Simulation summary

* C24H22N4O8S2 (space group P-1, no. 2): r2SCAN+rVV10 density of states effective mass for electrons 13 mₑ, CB effective density of states at 300 K 1.2e+21 per cm³, spacing of the two lowest CBs 1.03 eV, hole eff. mass 31 mₑ, hole DOS effective mass 17 mₑ, effective valence band density of states (300 K) 1.7e+21 per cm³